the interface of Ge₀.₆₈₇₅Si₀.₃₁₂₅ with Ge₀.₈₁₂₅Si₀.₁₈₇₅ (substrate: Ge(001)) was studied in HSE06 + SOC, where its conduction-band edge of Ge0.8125Si0.1875 above that of Ge0.6875Si0.3125 equals 0.142 eV, its valence-band edge of Ge0.6875Si0.3125 above that of Ge0.8125Si0.1875 equals -0.071 eV, its calculated E_g(Ge0.6875Si0.3125) equals 0.753 eV and its calculated E_g(Ge0.8125Si0.1875) equals 0.824 eV.